Computed values

crystal  case  method  remark  lower limit of log10 r_uptake(Mo(110)) − log10 r_uptake(AlN) at 250 °C  lower limit of log10 r_uptake(Mo(110)) − log10 r_uptake(AlN) at 400 °C  lower limit of log10 r_uptake(Mo(110)) − log10 r_uptake(AlN) at 550 °C  log10(uptake rate on Mo(110) / uptake rate on AlN) at 250 °C, upper limit  log10(uptake rate on Mo(110) / uptake rate on AlN) at 400 °C, upper limit  log10(uptake rate on Mo(110) / uptake rate on AlN) at 550 °C, upper limit
bare Mo(110) versus AlN(0001), with NH2 on three in four of the top Al atoms and NH3 on the rest  initial uptake of MoCl5 after the inhibitor butanal (100 Pa; a layer with a one-molecule gap in each cell wherever it stays), P_prec = 10 Pa  transition-state theory on rev-vdW-DF2//r2SCAN+rVV10 (no better than guessing on published processes)  this method missed its lab check on sticking probabilities; first steps on ideal surfaces, not a film's selectivity; the limits are for a further step that takes 1 s or no time; this approach missed its lab check on selectivity; uptake on AlN is rough; uptake on Mo(110) is rough  -1.1  -0.8  -1.7  4.6  4.7  4.5